First-principles data

orthorhombic cesium rubidium strontium bromide CsRbSr2Br6 (space group Immm, #71); r²SCAN; magnetic moment: 0.00 μB per atom
Mn3NiZnAl (space group P3m1); r²SCAN; magnetic moment: 2.01 μB per atom
tetragonal Mn-Fe-Zn compound Mn2Fe2Zn (space group P4/nmm, #129); r²SCAN; magnetic moment: 0.00 μB per atom
rhombohedral cesium thallium bromide CsTl4Br5 (space group R-3m, #166); GGA-PBE; magnetic moment: 0.00 μB per atom
triclinic K4(CO3)(O2) (space group P-1, #2); r²SCAN; magnetic moment: 0.00 μB per atom
RbInSe2 (space group C2/c); HSEsol; magnetic moment: 0.00 μB per atom
tetragonal iron vanadium fluoride Fe2VF6 (space group P42/mnm, #136); r²SCAN+U; magnetic moment: 0.00 μB per atom
rhombohedral LuMgBC2 (space group R3m, #160); r²SCAN; magnetic moment: 0.00 μB per atom
tetragonal rubidium aluminum iodide RbAl2I7 (space group I41, #80); GGA-PBE; magnetic moment: 0.00 μB per atom
trigonal As (arsenic) (space group P3m1, #156); r²SCAN+rVV10; magnetic moment: 0.00 μB per atom
orthorhombic rubidium barium niobium oxide RbBa2Nb3O10 (space group Cmcm, #63); r²SCAN; magnetic moment: 0.00 μB per atom
tetragonal CsPb2BrF4 (space group P4/mmm, #123); r²SCAN+rVV10; magnetic moment: 0.00 μB per atom
Mg3Rh (space group Cmcm); r²SCAN; magnetic moment: 0.00 μB per atom
tetragonal radium bismuth copper sulfide RaBiCuS3 (space group P4/nmm, #129); r²SCAN; magnetic moment: 0.00 μB per atom
monoclinic rubidium sodium lead oxide RbNa3PbO3 (space group P21, #4); r²SCAN; magnetic moment: 0.00 μB per atom
Ba2AuP2 (space group C2/m); GGA-PBE; magnetic moment: 0.00 μB per atom
orthorhombic cesium thallium chloride CsTl2Cl3 (space group Cmcm, #63); GGA-PBE; magnetic moment: 0.00 μB per atom
tetragonal Th-Mn-Ga compound ThMnGa3 (space group P42/mmc, #131); r²SCAN; magnetic moment: 0.69 μB per atom
monoclinic copper nickel oxide CuNiO2 (space group C2/m, #12); r²SCAN; magnetic moment: 0.00 μB per atom
NaScTi2O6 (space group P21/m); r²SCAN; magnetic moment: 0.00 μB per atom
Mg3MnNi2 (space group Fd-3m); r²SCAN (remark: the magnetic order is undecided); magnetic moment: 0.65 μB per atom
cubic potassium nickel bromide K2NiBr6 (space group Fm-3m, #225); r²SCAN+rVV10; magnetic moment: 0.00 μB per atom
monoclinic hafnium titanium oxide Hf2TiO6 (space group P21/c, #14); GGA-PBE; magnetic moment: 0.00 μB per atom
tetragonal sodium lithium oxide Na3LiO2 (space group P42/mnm, #136); r²SCAN; magnetic moment: 0.00 μB per atom